Compound, Space group, System, Theory, Remark, Result, expt.
Laves phase Bi2K, -, -, DFT-PBE, -, unit-cell parameter a 9.614 Å, a = 9.501 Å (C15)
ordered InSe0.5S0.5, "P6_3mc, No. 186", "two-dimensional crystal, 1 layer", r2SCAN+D3(BJ), -, "theoretical direct gap Eg,dir 2.207 eV", -
ordered Si0.5Sn0.5(100), "Imm2, No. 44", "4.2 Å film, hydrogen-capped", PET-OMat-S (machine-learned potential), -, surface energy referenced to the bulk and molecular H2 0.170 J/m2, -
Sc3Y2N5(110), "I4/mmm, No. 139", 4.7 Å film, DFT-PBEsol, -, γ_surf 1.11 J/m2, -
BiSbTe3, -, "two-dimensional crystal, under +0.8% of biaxial strain in its plane", DFT-PBEsol, -, valence band maximum below the vacuum level 5.18 eV, -
W2TaN3, "Amm2, No. 38", under -1.5% of biaxial strain in the (100) plane ({0001} on the underlying hexagonal axes), TPSS, -, average DOS within approximately ±0.4 eV of the Fermi level 0.421 states/eV per atom, -
CoP3, Im-3, "neutral P-on-Co antisite, 32-atom cell, Co-rich", PET-OMat-S (machine-learned potential), -, defect formation enthalpy ΔHf 3.78 eV, -
AgScGe(10-10), "P-62m, No. 189", 9.8 Å film, PET-MAD-S 1.6 (machine-learned potential), -, γ_surf 1.52 J/m2, -
lanthanum tritelluride (LaTe3), -, "neutral lanthanum vacancy (V_La) in a sheet, 32-atom cell", DFT-PBE, -, z_max − z_min of the atomic positions 9.589 Å; mean outward displacement of first-shell atoms from the defect site -0.025 Å; maximum displacement of a host atom from its unrelaxed position 0.101 Å, -
BeGeAs2(11-20), "R3m, No. 160", 7.6 Å film, PET-OMAD-S (machine-learned potential), -, γ_surf 0.82 J/m2, -
CaSrSi(001), "Pnma, No. 62", 18.0 Å film, DFT-PBE, doubtful: it includes the strain energy of another functional's geometry, γ_surf 0.76 J/m2, -
CuCoGeSi(010), "Pmc2_1, No. 26", 5.7 Å film, DFT-PBEsol, -, average distance from each atom to its closest neighbor 2.311 Å; vertical distance between the film's topmost and bottommost nuclei 4.430 Å; shortest interatomic distance d_min 2.282 Å, -
ZrTi4N5, I4/m, "(001) surface, 4.3 Å film", DFT-PBE, -, average DOS within approximately ±0.2 eV of the Fermi level 0.498 states/eV per atom, -
Ge2Si, "Pm, No. 6", "substitutional arsenic on the germanium site (As_Ge) (site 7 of 8), 1 in 16", SCAN, -, theoretical maximum gap around the Fermi energy 0.467 eV; theoretical E_gap (HOMO-LUMO) 0.000 eV, -
Co2Al3, C2/m, "(100) surface, 7.4 Å film", DFT-PBEsol, "doubtful: the cells may differ in a second way, such as a distortion that only some of them made, so their differences needn't come from the stated change", γ_surf 1.19 J/m2, -
Y4AsPS3, "P-6m2, No. 187", -, DFT-PBEsol, -, V/N 24.1 Å^3/atom, -